Calculations on In2PbI5Cl [P1] with r²SCAN yield a formation energy of -0.9 eV per atom.
Calculations on Hf3ZrGe4Sb4 [I4mm] (at 2 GPa) with r²SCAN yield a change in volume of -1.804 %.
With GGA-PBEsol, we obtain for ordered Sn0.2Si0.3Ge0.5 [R3m] a formation energy of 0.1 eV per atom.
With HSE, we obtain for LiVTe2 [P63/mmc] (+2% biaxial strain in the (0001) plane, other dimensions held) a calculated band gap of 0.5 eV.
Calculations on Cd5STeSe3 [P1] with HSE yield a highest zone-centre vibration of the computed cell of 258.5 cm⁻¹ and an energy of mixing from Cd5STe4 and Cd5SSe4 in the I-4 structure of 5.047 meV/atom.
With AM05, we obtain for Fe2Ga2Ge [P-3m1] (remark: not the ground state) a calculated band gap of 0.0 eV.
With HSE, we obtain for Al8C2S7O [Cm] a formation energy of -1.0 eV per atom.
With MACE-MPA-0 (machine-learned potential), we obtain for Rb2MnI4 [I4/mmm] (-1.5% biaxial strain in the (001) plane) a highest zone-centre vibration of the computed cell of 156.7 cm⁻¹, an energy relative to the unstrained cell of 2.021 meV/atom and a mean in-plane stress, positive in tension of -0.484 GPa.
Calculations on Ni2CuZn [C2/m] (on the lattice of Ir2CuZn) with GGA-PBEsol yield a lowest optical phonon at the zone centre (negative if imaginary) of 106.5 cm⁻¹.
With r²SCAN, we obtain for NbTaW [Imma] a volume of 18 Å³ per atom.
With TASK, we obtain for InPS3 [Cmc21] an electron effective mass of 0.37 electron masses.
With GGA-PBEsol, we obtain for BaPtZn3 [I4mm] a formation energy of -0.4 eV per atom.